DFT results

## MoTi5 in P-1, neutral molybdenum vacancy, 36-atom cell, Mo-rich growth conditions
r²SCAN results
defect formation enthalpy ΔHf: 2.52 eV

## TlCuF3 in I4/mcm, neutral Cu vacancy, 30-atom cell, from the pure elements
optB88-vdW results
remark: doubtful: it includes the strain energy of another functional's geometry
defect formation enthalpy ΔHf: 2.85 eV

## TiNbWAl9 in Cm, neutral Al vacancy (next to 8 Al, 1 Nb and 3 Ti), 36-atom cell, from the pure elements
r²SCAN results
defect formation enthalpy ΔHf: 2.59 eV

## CGe2Mn2Zr2 in I4/mmm, neutral carbon vacancy, 35-atom cell, μi = μi(pure element)
PET-OMat-S (machine-learned potential) results
defect formation enthalpy ΔHf: 0.23 eV

## Pb4Cd3SnSe8 in Pm, neutral Se vacancy (site 8 of 8), 32-atom cell, from the pure elements
PBEsol results
defect formation enthalpy ΔHf: 2.05 eV

## La4Sb3O4 in C2, neutral Sb vacancy (8-fold site), 33-atom cell, from the pure elements
PET-MAD-S 1.6 (machine-learned potential) results
defect formation enthalpy ΔHf: 0.27 eV

## Ir7Ta in Fm-3m, neutral carbon interstitial defect, 32-atom cell, Ta-rich growth conditions
AM05 results
remark: doubtful: it includes the strain energy of another functional's geometry
defect formation enthalpy ΔHf: 1.80 eV

## BaCaS3Zn in Cmcm, neutral sulfur vacancy (5-fold site), 36-atom cell, μi = μi(pure element)
PET-OMat-S (machine-learned potential) results
defect formation enthalpy ΔHf: 3.04 eV